Simulation summary

LDA predicts that Ru<sub>3</sub>Rh<sub>2</sub>Al<sub>5</sub> intermetallic (C2/m, monoclinic) (remark: doubtful: it includes the strain energy of another functional's geometry) has an E<sub>form</sub> of -0.9 eV per atom.